DFT results

[PET-OMat-S (machine-learned potential)] monoclinic AcLaS4 (space group Cm, No. 8): Hill-averaged shear modulus GH = 21.93 GPa, polycrystalline Young's modulus (Hill) = 58.43 GPa, ν (Hill average) = 0.332, speed of sound (longitudinal, polycrystalline) = 4.166 km s⁻¹, transverse acoustic velocity vT in polycrystalline form = 2.089 km s⁻¹, ΘD (elastic) = 231.9 K
[HSE06 hybrid DFT] (11-20)-oriented rhombohedral ordered Sn0.8Ge0.2Te surface (space group R-3m, No. 166), 8.8 Å thick layer (remark: doubtful: it includes the strain energy of another functional's geometry): surface energy = 0.18 J m⁻²
[HSE06 hybrid DFT] CuFeSb, (100) film, about 8 Å thick, with Au for the outermost Cu: near-Fermi-level density of states (DOS, window half-width ≈ 0.2 eV) = 0.279 states/eV per atom, spin polarisation of the electronic states near the Fermi level = 30.97 %, maximum spin magnetic moment on a single atom = 3.156 μB
[PET-MAD-S 1.6 (machine-learned potential)] cubic Hf12Ir3Pt (space group Fm-3, No. 202): atomic volume = 19.2 Å^3/atom
[HSE06 hybrid DFT] hexagonal ordered Nb2In0.5Ga0.5C (space group P-6m2, No. 187), Nb(i)^0, 32 atoms per supercell: near-Fermi-level density of states (DOS, window half-width ≈ 0.4 eV) = 0.312 states/eV per atom
[BEEF-vdW] Li2ZnSi (space group P-3m1), Ga substituting for Zn, 1 in 18: near-Fermi-level density of states (DOS, window half-width ≈ 0.4 eV) = 0.080 states/eV per atom
[r2SCAN meta-GGA] triclinic ordered Mg0.125Cd0.75Hg0.125Te (space group P1, No. 1), V(Cd)^0 (site 2 of 6), relative to the pure elements, supercell of 32 atoms: E_form = 2.98 eV
[DFT (PBEsol)] Hf3TiIr12 (space group P4/mmm), neutral C interstitial, 32-atom cell: near-Fermi-level density of states (DOS, window half-width ≈ 0.4 eV) = 0.555 states/eV per atom
[HISS] monoclinic Na3LiNpO5 (space group Cm, No. 8): atomic volume = 12.2 Å^3/atom
[DFT (PBEsol)] monoclinic MgPb2Sn3Te6 (space group C2/m, No. 12): bulk modulus B = 46 GPa
[HSE06 hybrid DFT] monoclinic RbSO2H (space group C2/m, No. 12), Se(O) (site 2 of 3), 1 out of 16 (remark: doubtful: the cell isn't fully relaxed): computed largest Eg near the Fermi energy = 3.572 eV, computed HOMO-LUMO energy gap ΔEHL = 3.572 eV
[PBEsol+DMFT] FeIr2Rh (space group Pmm2) (remark: not the ground state): computed Eg = 0.00 eV